DFT results

formula	space group	case	method	remark	result
Pt2Ni4Al5Ga	I4mm, #107	pair in the far arrangement	DFT (PBEsol)	-	density of states within about 0.4 eV of the Fermi energy 0.409 states/eV per atom; pair interaction energy E_int (negative values indicate attraction) 0.175 eV
BaSr3Pd	Pm-3m	Rb substituting for Ba, 1 in 8	HISS	-	density of states within about 0.4 eV of the Fermi energy 0.731 states/eV per atom
Ba2Au3	R-3m, #166	-	TM	-	density of states within about 0.4 eV of the Fermi energy 0.504 states/eV per atom
ordered Zr0.375Ti0.625N	R-3m, #166	C on the N site (site 3 of 4), 4.17% C-doped	r²SCAN+SOC	-	density of states within about 0.4 eV of the Fermi energy 0.370 states/eV per atom
La4AsTe7	P-4m2, #115	neutral As self-interstitial, 24-atom host supercell	DFT (PBEsol)	doubtful: the cell's symmetry or starting geometry may have kept it from a lower structure	density of states within about 0.4 eV of the Fermi energy 0.356 states/eV per atom
BaPt2Cd4	P42/mnm, #136	-	r2SCAN meta-GGA	-	density of states within about 0.4 eV of the Fermi energy 0.351 states/eV per atom
SrRhGe2Si	I4mm, #107	-	DFT (PBEsol)	-	density of states within about 0.4 eV of the Fermi energy 0.369 states/eV per atom
Ti2Rh	I4/mmm, #139	Ca on the Rh site, site fraction 1/9	HSE06 hybrid DFT	-	density of states within about 0.4 eV of the Fermi energy 0.466 states/eV per atom
CoAuSn2	P-3m1	-	r²SCAN+rVV10	-	density of states within about 0.4 eV of the Fermi energy 0.554 states/eV per atom
Ni4Au2CuAgPb8	C2/m, #12	-	SOGGA	-	density of states within about 0.4 eV of the Fermi energy 0.573 states/eV per atom
TiFeCo4	F-43m, #216	Ni on the Co site, site fraction 1/16	r2SCAN meta-GGA	doubtful	density of states within about 0.4 eV of the Fermi energy 0.975 states/eV per atom; degree of spin polarisation around EF -56.30 %; total magnetization of the cell 32.89 μB; highest spin moment of any atom 3.111 μB
Ba3FeSn2O9	P-3m1, #164	neutral O self-interstitial, 30-atom host supercell	r2SCAN meta-GGA	doubtful: the cells may differ in a second way, such as a distortion that only some of them made, so their differences needn't come from the stated change	density of states within about 0.4 eV of the Fermi energy 0.046 states/eV per atom; degree of spin polarisation around EF 69.40 %; highest spin moment of any atom 3.284 μB
TiV3C2AsP	Cm, #8	-	SOGGA11	doubtful: the average over energy may be far from the value at the Fermi level itself, and can even change the other way	density of states within about 0.4 eV of the Fermi energy 0.434 states/eV per atom
Ca2Rh3CuSb4	C222, #21	Cd on the Ca site, site fraction 1/6	r2SCAN meta-GGA	-	density of states within about 0.4 eV of the Fermi energy 0.504 states/eV per atom
NbRu3Si2	P4/mmm, #123	-	DFT (PBEsol)	doubtful	density of states within about 0.4 eV of the Fermi energy 0.530 states/eV per atom
Pt5TlP	P4/mmm, #123	neutral antisite Tl on the P sublattice, 28-atom host supercell	optPBE-vdW	-	density of states within about 0.4 eV of the Fermi energy 0.364 states/eV per atom
HfZrSeTe3	Cm, #8	-	HSEsol	-	density of states within about 0.4 eV of the Fermi energy 0.125 states/eV per atom
Ag2RhCl6	R-3, #148	neutral Rh vacancy, 36-atom host supercell	rMS-RPBEl	-	density of states within about 0.4 eV of the Fermi energy 0.603 states/eV per atom
Y2Cu4AlGe3	C222	Sb substituting for Ge (5-fold site), 1 in 9	DFT (PBEsol)	-	density of states within about 0.4 eV of the Fermi energy 0.311 states/eV per atom
Nb3Mo9S6As2Se16	Cm	far pair	DFT (PBEsol)	-	density of states within about 0.4 eV of the Fermi energy 0.440 states/eV per atom
HfTa3Si2	Fmm2	neutral Hf-on-Ta antisite (next to 4 Hf, 4 Si and 7 Ta), 36-atom cell	DFT (PBEsol)	-	density of states within about 0.4 eV of the Fermi energy 0.554 states/eV per atom
Hf4MoC3N2	R-3m, #166	neutral C vacancy (next to 3 Hf and 3 Mo), 30-atom host supercell	HSE06 hybrid DFT	-	density of states within about 0.4 eV of the Fermi energy 0.200 states/eV per atom
Ni2AgAl3	P3m1	neutral Ni vacancy (6-fold site), 24-atom cell	DFT (PBEsol)	-	density of states within about 0.4 eV of the Fermi energy 0.503 states/eV per atom
Ru3Rh2Co7	P3m1, #156	-	DFT (PBEsol)	-	density of states within about 0.4 eV of the Fermi energy 1.179 states/eV per atom; degree of spin polarisation around EF -9.01 %; G_Hill 127.7 GPa; polycrystalline Young's modulus (Hill) 329.0 GPa; C11 457.3 GPa; C12 190.0 GPa
AmOBr	P4/nmm, #129	-	LDA+U	doubtful	density of states within about 0.4 eV of the Fermi energy 0.001 states/eV per atom
NiAs-type TiSe	-	Li on the Ti site, site fraction 1/18	HSE06 hybrid DFT	-	density of states within about 0.4 eV of the Fermi energy 0.474 states/eV per atom
SnTiS2Te2	Imm2	-	DFT (PBEsol)	-	density of states within about 0.4 eV of the Fermi energy 0.411 states/eV per atom
LaPd2Al3	P6/mmm	-	HLE17	-	density of states within about 0.4 eV of the Fermi energy 0.733 states/eV per atom
Ag2NiGaF8	Cmmm, #65	Cd on the Ag site, site fraction 1/4	DFT (PBEsol)	-	density of states within about 0.4 eV of the Fermi energy 0.417 states/eV per atom; degree of spin polarisation around EF -20.27 %; total magnetization of the cell 3.473 μB; highest spin moment of any atom 1.713 μB
MgNi4Ga3	R-3m, #166	Al on the Ga site (8-fold site), site fraction 1/12	optPBE-vdW	-	density of states within about 0.4 eV of the Fermi energy 0.499 states/eV per atom
HfTiSi	P31m, #157	neutral Hf vacancy, 27-atom host supercell	r2SCAN meta-GGA	-	density of states within about 0.4 eV of the Fermi energy 0.710 states/eV per atom
TiBrClI	P21/m, #11	-	N12	doubtful: the cell's symmetry or starting geometry may have kept it from a lower structure	density of states within about 0.4 eV of the Fermi energy 1.139 states/eV per atom; degree of spin polarisation around EF 15.11 %; highest spin moment of any atom 0.130 μB